Simulation summary

[DFT-HSE06] monoclinic HfO2, W interstitial, overall spin moment 0 μB when the defect charge is +4, 1 μB when it is +3 (remark: the spin is unsure; a lower electronic state was found; an unsure charge correction; such energies were too low in their lab check): vertical emission energy for recombination of a conduction band electron with the defect in charge state +4 = 2.37 eV, vertical defect-to-conduction-band transition energy, initial charge +3 = 4.33 eV
[DFT-HSE06] 4H-SiC [P6_3mc, No. 186], substitutional S on the C site next to a vacant C site, hk configuration on C sites, total magnetic moment 0 μ_B for q = +2 and 1 μ_B for q = +1 (remark: such energies were too low in their lab check): vertical emission energy for recombination of a conduction band electron with the defect in charge state +2 = 0.86 eV, vertical defect-to-conduction-band transition energy, initial charge +1 = 2.30 eV, vertical optical emission energy, defect to valence band, charge +1 before capture = 0.84 eV, E_opt (vertical), hole photoionization to the valence band from charge +2 = 2.28 eV
[HISS] GaSb, Sb-on-Ga antisite, overall spin moment 1 μB when the defect charge is +1, 0 μB when it is 0 (remark: such values missed their lab check): vertical emission energy for recombination of a conduction band electron with the defect in charge state +1 = 0.18 eV, vertical defect-to-conduction-band transition energy, initial charge 0 = 0.31 eV, vertical optical emission energy, defect to valence band, charge 0 before capture = 0.77 eV, E_opt (vertical), hole photoionization to the valence band from charge +1 = 0.90 eV
[DD-r²SCAN] MgO, substitutional Zn on the Mg site, overall spin moment 1 μB when the defect charge is +1, 0 μB when it is 0 (remark: such values missed their lab check): vertical emission energy for recombination of a conduction band electron with the defect in charge state +1 = 6.79 eV, E_opt (vertical), hole photoionization to the valence band from charge +1 = 1.83 eV
[DFT-r2SCAN] zinc-blende ZnS, substitutional Ti on the Zn site, overall spin moment 1 μB when the defect charge is +1, 2 μB when it is 0 (remark: such energies were too low in their lab check): vertical emission energy for recombination of a conduction band electron with the defect in charge state +1 = 0.87 eV, vertical defect-to-conduction-band transition energy, initial charge 0 = 1.53 eV, vertical optical emission energy, defect to valence band, charge 0 before capture = 1.18 eV, E_opt (vertical), hole photoionization to the valence band from charge +1 = 1.84 eV
[DD-r²SCAN] zircon (ZrSiO4), substitutional Y on the Zr site, overall spin moment 2 μB when the defect charge is +1, 1 μB when it is 0 (remark: such values missed their lab check): vertical emission energy for recombination of a conduction band electron with the defect in charge state +1 = 5.50 eV, E_opt (vertical), hole photoionization to the valence band from charge +1 = 2.18 eV
[DFT-r2SCAN] beta-Si3N4, substitutional Hf on the Si site next to a vacant N site, on N bonded to 3 Si at 1.73 Å on average, magnetization 1 μB per cell at charge +2 and 0 μB per cell at charge +1 (remark: one charge is never the lowest (negative U); one charge would lose its carrier to a band; such energies were too low in their lab check): vertical emission energy for recombination of a conduction band electron with the defect in charge state +2 = 3.73 eV, E_opt (vertical), hole photoionization to the valence band from charge +2 = 1.25 eV
[HISS] InGaZnO4 [P2/m, No. 10], Zn-on-Ga antisite next to a vacant Ga site, ordered cation arrangement, net magnetization 0 μB (q = -2), 1 μB (q = -3), local-minimum rather than ground-state structure for q = -2 (remark: one charge is never the lowest (negative U); may be a broken-symmetry spin state; a lower electronic state was found; the pair isn't bound at some charges; such values missed their lab check): vertical emission energy for recombination of a conduction band electron with the defect in charge state -2 = 0.50 eV, vertical defect-to-conduction-band transition energy, initial charge -3 = 3.15 eV, vertical optical emission energy, defect to valence band, charge -3 before capture = 0.89 eV, E_opt (vertical), hole photoionization to the valence band from charge -2 = 3.54 eV
[HISS] Ge, substitutional P dopant next to a substitutional P dopant, overall spin moment 1 μB when the defect charge is +1, 0 μB when it is 0 (remark: the pair isn't bound at some charges; such values missed their lab check): vertical emission energy for recombination of a conduction band electron with the defect in charge state +1 = 0.35 eV, vertical defect-to-conduction-band transition energy, initial charge 0 = 0.77 eV, vertical optical emission energy, defect to valence band, charge 0 before capture = 0.29 eV, E_opt (vertical), hole photoionization to the valence band from charge +1 = 0.71 eV
[HISS] ZnTe, substitutional Cu on the Zn site, overall spin moment 1 μB when the defect charge is 0, 0 μB when it is -1 (remark: such values missed their lab check): vertical emission energy for recombination of a conduction band electron with the defect in charge state 0 = 2.32 eV, E_opt (vertical), hole photoionization to the valence band from charge 0 = 0.30 eV
[DFT-r2SCAN] HfZrO4 [Pc], Sc on Hf's site next to a vacancy of O, on the O site with 2 Hf + 1 Zr neighbours at a mean 2.11 Å, net spin 0 μB at charge +1 and 1 μB at charge 0 (remark: such energies were too low in their lab check): vertical emission energy for recombination of a conduction band electron with the defect in charge state +1 = 0.23 eV, vertical defect-to-conduction-band transition energy, initial charge 0 = 2.27 eV
[DFT-r2SCAN] hexagonal La2O3 [P-3m1, No. 164], substitutional C on the La site, overall spin moment 2 μB when the defect charge is -3, 1 μB when it is -4 (remark: the same atoms are lower as another defect; the host also self-traps holes; such energies were too low in their lab check): vertical optical emission energy, defect to valence band, charge -4 before capture = 2.59 eV